First-principles data

Bi2OS2, sheet | DFT (PBE) | conduction band minimum below the vacuum level 4.2 eV
m-hafnium(IV) oxide, (010) facet, 10.3 Å film | HSE06@PBE | conduction band minimum below the vacuum level 1.5 eV [experimental value: HfO2 (phase not stated): electron affinity = 2.5 eV]